DFT results

non-crystalline SiO₂ carrying 4.1 fluorine atoms per nm² of surface, Hf atom (bonded to 4 N, and to O of the surface) of intact adsorbed Hf(NEtMe)4, adsorbate coverage of 0.69 per nm² / r2SCAN on r2SCAN+rVV10 geometries (remark: one small patch, and a learned potential made the glass; the surface is metastable, as it has a lower form) / Bader effective charge of hafnium in the ground state: 2.37 e / Bader charge of Hf with the core hole (hole charge included): 2.37 e / number of electrons gained by the adsorbate on core-hole formation from Bader analysis, which overestimates the charge transfer: 0.12
m-HfO₂, Nb–Mg defect pair (Nb_Hf–Mg_Hf), in the q = -1 charge state / r2SCAN / net atomic charge from Bader analysis for one Hf atom 3.2 Å from the center of the defect: 2.64 e / O Bader charge averaged over 2 atoms located 3.4 Å from the center of the defect: -1.35 e / net atomic charge from Bader analysis for one Hf atom 3.6 Å from the center of the defect: 2.63 e / net atomic charge from Bader analysis for one O atom 3.8 Å from the center of the defect: -1.33 e / net atomic charge from Bader analysis for one O atom 4.0 Å from the center of the defect: -1.35 e / Hf Bader charge averaged over 2 atoms located 4.4 Å from the center of the defect: 2.65 e
clean bixbyite In₂O₃(111) surface, Hf atom (bonded to 4 N, and to O of the surface) of intact adsorbed Hf(NMe2)4, adsorbate coverage of 0.56 per nm² / r2SCAN on r2SCAN+rVV10 geometries / Bader effective charge of hafnium in the ground state: 2.39 e / Bader charge of Hf with the core hole (hole charge included): 2.38 e / number of electrons gained by the adsorbate on core-hole formation from Bader analysis, which overestimates the charge transfer: 0.24
hexagonal La₂O₃, Zr–Hf defect pair (Zr_La–Hf_La), charge +2, on the O site with 4 La at 2.37 to 2.45 Å, atom: Hf with 6 O at 2.11 to 2.16 Å, part of the defect / r2SCAN / ground-state partial charge on hafnium from Bader analysis: 2.60 e
Os (P6₃/mmc), substitutional Hf dopant (Hf_Os) / r2SCAN / Bader charge on Hf: 1.70 e / local magnetic moment on Hf: 0 μ_B / relaxation volume: 5.4 Å³ / d_min(Hf-Os): 2.73 Å